Task: estimate the r2SCAN result for Y$_{2}$CrAlC [P4/mmm, tetragonal].
Answer: bulk modulus B 93 GPa

Q: What does r2SCAN give for YMgRh$_{2}$Ge$_{2}$ [P$\bar{3}$m1, trigonal]?
A: The bulk modulus B is 116 GPa.

Task: estimate the r²SCAN+rVV10 result for Bi2AlSe2BrCl4 [P-1].
Answer: bulk modulus B 24 GPa

Task: estimate the r²SCAN+rVV10 result for C$_{12}$H$_{8}$BrCuN$_{2}$ [P$\bar{1}$, triclinic].
Answer: bulk modulus B 10 GPa

Task: estimate the r2SCAN result for SrAg$_{5}$Al$_{7}$ [Imm2, orthorhombic].
Answer: bulk modulus B 87 GPa

Q: What does r²SCAN+rVV10 give for SrBi$_{2}$Se$_{4}$ [Cmcm, orthorhombic]?
A: The bulk modulus B is 54 GPa.

Q: What does r2SCAN give for TaZn [P4/mmm, tetragonal]?
A: The bulk modulus B is 158 GPa.

Q: What does r2SCAN give for La$_{3}$LuBeS$_{7}$ [P6$_{3}$, hexagonal]?
A: The bulk modulus B is 54 GPa.

Q: What does r2SCAN give for Sr$_{3}$Ir$_{4}$Sn$_{4}$ [I$\bar{4}$3m, cubic]?
A: The bulk modulus B is 104 GPa.

Q: What does r2SCAN give for MgTiRh [P4/nmm, tetragonal]?
A: The bulk modulus B is 99 GPa.

Q: What does r2SCAN give for SrYZn$_{10}$ [Pmmm, orthorhombic]?
A: The bulk modulus B is 77 GPa.

Q: What does r²SCAN+U give for Cs$_{2}$KFeF$_{6}$ double perovskite?
A: The bulk modulus B is 40 GPa.

Task: estimate the r2SCAN result for Zr$_{4}$ZnGa$_{3}$ [Pmm2, orthorhombic].
Answer: bulk modulus B 120 GPa

Task: estimate the r2SCAN result for CoRuZnGe [F$\bar{4}$3m, cubic].
Answer: bulk modulus B 185 GPa

Q: What does r2SCAN give for Ti$_{8}$Au$_{2}$C$_{3}$N$_{3}$ [P$\bar{3}$m1, trigonal]?
A: The bulk modulus B is 217 GPa.

Task: estimate the r2SCAN result for Zr$_{3}$Ru$_{2}$Cu [P4/mmm, tetragonal].
Answer: bulk modulus B 165 GPa

Task: estimate the r2SCAN result for Y2Pd4AlSi3 [P-4m2].
Answer: bulk modulus B 138 GPa

Task: estimate the r2SCAN result for Zr$_{3}$RhZn$_{2}$ [P4/mmm, tetragonal].
Answer: bulk modulus B 131 GPa

Task: estimate the r²SCAN+rVV10 result for AgInBr$_{4}$ [P$\bar{4}$2c, tetragonal].
Answer: bulk modulus B 12 GPa

Q: What does r2SCAN give for FeNi$_{3}$ [P6$_{3}$/mmc, hexagonal]?
A: The bulk modulus B is 212 GPa.

Task: estimate the r2SCAN result for Sr$_{2}$Te$_{3}$O$_{8}$ [C2/c, monoclinic].
Answer: bulk modulus B 19 GPa

Q: What does r2SCAN give for Sc$_{2}$MgAl [Fm$\bar{3}$m, cubic]?
A: The bulk modulus B is 68 GPa.

Q: What does r²SCAN+rVV10 give for CsPuP2S7 [P21/c]?
A: The bulk modulus B is 24 GPa.

Task: estimate the r2SCAN result for Y$_{4}$MgRu$_{3}$ [P4/mmm, tetragonal].
Answer: bulk modulus B 93 GPa

Task: estimate the r2SCAN result for orthorhombic RbH3FPO4 [Pna21].
Answer: bulk modulus B 26 GPa

Task: estimate the r2SCAN result for Y6RhSn2 [P-62m].
Answer: bulk modulus B 64 GPa

Q: What does r2SCAN give for Ni$_{2}$IrZn [Pmm2, orthorhombic]?
A: The bulk modulus B is 231 GPa.

Q: What does r2SCAN give for Hf$_{2}$IrAu$_{3}$ [P4mm, tetragonal]?
A: The bulk modulus B is 185 GPa.

Q: What does r2SCAN give for MgHf [P4/nmm, tetragonal]?
A: The bulk modulus B is 65 GPa.

Task: estimate the r2SCAN result for La$_{2}$Ni$_{2}$SbAs [P$\bar{6}$m2, hexagonal].
Answer: bulk modulus B 94 GPa

Q: What does r2SCAN give for TaNi6In [P4/mmm]?
A: The bulk modulus B is 204 GPa.

Q: What does r2SCAN give for CoNi$_{8}$Cu$_{2}$ [C2/m, monoclinic]?
A: The bulk modulus B is 207 GPa.